DFT results

Crystal & Symmetry & Functional & Remark & Calculated E$_{g}$ [eV] & experimental value \\
\hline
tin silicide Sn$_{9}$Si$_{7}$ & Cmm2 & GGA-PBEsol & doubtful: the gap is so narrow that the bands may be crossed or inverted & 0.0 & - \\
t-Se & - & PBE+D3(BJ) & - & 0.4 & band gap 1.74 eV (hexagonal, 300 K, direct) \\